DFT results

Formula, Space group, Method, Electronic density of states near the Fermi level (within about 0.4 eV) [states/eV per atom], Enthalpy of mixing ΔH_mix from the P-62c end members V2WC3 and TaV2C3 [meV per atom]
TaV4WC6, "P-6, #174", PBEsol, 0.847, 2.418